Computed values

At the GGA-PBEsol level, calcite-type AlBO3 shows a lowest zone-centre optic mode frequency (negative when imaginary) of 312.0 1/cm.
At the MACE-MPA-0 (machine-learned potential) level, OsZnSrO4 (space group I4mm, #107) shows a lowest zone-centre optic mode frequency (negative when imaginary) of -206.2 1/cm.
According to GFN1-xTB (tight binding), SiGe (space group Cm, #8) (-0.8% (010) biaxial strain) has a lowest zone-centre optic mode frequency (negative when imaginary) of 75.06 1/cm.
According to r²SCAN, half-Heusler NiMnSb has a lowest zone-centre optic mode frequency (negative when imaginary) of 181.1 1/cm.
According to GGA-PBE, ZnCuS2 (space group P3m1, #156) has a lowest zone-centre optic mode frequency (negative when imaginary) of 61.86 1/cm.
At the MEAM (force field) level, rocksalt TiN (space group Fm-3m, #225) (-1% uniaxial deformation along [001]) shows a lowest zone-centre optic mode frequency (negative when imaginary) of 461.2 1/cm.
At the GGA-PBE level, ZnMgO2 (space group R-3m, #166) (-0.8% (0001) biaxial strain) shows a lowest zone-centre optic mode frequency (negative when imaginary) of 154.8 1/cm, a direction-averaged optical dielectric constant of 4.036, a direction-averaged n(0) of 2.009 and a double refraction (ne − no) of -0.007.
At the GGA-PBEsol level, CrNbC (space group P3m1, #156) shows a lowest zone-centre optic mode frequency (negative when imaginary) of 218.3 1/cm.
According to PET-OMat-S (machine-learned potential), NiCoFe2 (space group R-3m, #166) has a lowest zone-centre optic mode frequency (negative when imaginary) of 85.24 1/cm.
According to PET-OMAD-S (machine-learned potential), Pb4IBr7 (space group Cm, #8) has a lowest zone-centre optic mode frequency (negative when imaginary) of 16.43 1/cm.
At the GGA-PBE level, a free-standing 2D crystal of GeSe shows a lowest zone-centre optic mode frequency (negative when imaginary) of 72.98 1/cm.
At the GGA-PBEsol level, TaScO4 (space group P-4m2, #115) shows a lowest zone-centre optic mode frequency (negative when imaginary) of -125.0 1/cm, a direction-averaged optical dielectric constant of 6.126, a direction-averaged n(0) of 2.475 and a double refraction (ne − no) of -0.283.